PBEsol gives Si: silicon with 3 N added, in charge state +1, structure e79817 an energy relative to the starting structure of -3.70 eV. PBEsol predicts that SiC: 4H-SiC with 1 O added, and 2 C and 1 Si removed, in charge state +2, structure 2fb7d6 has an energy relative to the starting structure of -3.00 eV. PBEsol gives Al2O3: α-Al2O3 with 1 C and 2 Ga added, and 1 Al and 1 O removed, in charge state −1, structure b02761 an energy relative to the starting structure of -0.39 eV. PBEsol gives HfO2: polar orthorhombic HfO2 with 1 C and 1 La added, and 1 Hf and 2 O removed, in charge state +1, structure e2f5f2 an energy relative to the starting structure of -0.07 eV. PBEsol gives SiO2: α-quartz with 1 N added and 2 O removed, in charge state +1, structure 39ada9 an energy relative to the starting structure of -0.89 eV. r²SCAN predicts that GaAs: the GaAs(110) surface with 1 O, 1 S and 2 H added, structure 5390f5 has an energy relative to the starting structure of -0.39 eV. PBEsol predicts that GaN: the GaN(10−10) surface with 1 Mg and 1 O added, structure 42d90c has an energy relative to the starting structure of 0.85 eV. PBEsol gives TiN: the TiN(001) surface with 2 O and 1 H added, and 1 N removed, structure 583fa9 an energy relative to the starting structure of -0.23 eV. r²SCAN gives MoS2: monolayer MoS2 with 2 C and 1 O added, and 2 S removed, structure 2b6597 an energy relative to the starting structure of -1.95 eV. PBEsol predicts that Ge: germanium with 2 C and 1 N added, and 4 Ge removed, in charge state −1, structure 7f9fb6 has an energy relative to the starting structure of -0.27 eV. PBEsol predicts that In2O3: In2O3 with 3 O removed, in charge state +2, structure 119430 has an energy relative to the starting structure of 0.14 eV. PBEsol gives AlN: AlN with 1 C and 2 O added, and 2 N removed, structure c5cc3f an energy relative to the starting structure of -0.45 eV.